DFT results

At the WC level, KRbCoF6 (F-43m) (remark: doubtful: it includes the strain energy of another functional's geometry) shows a mixing enthalpy with respect to Fm-3m Rb2CoF6 and Fm-3m K2CoF6 of 49.27 meV per atom.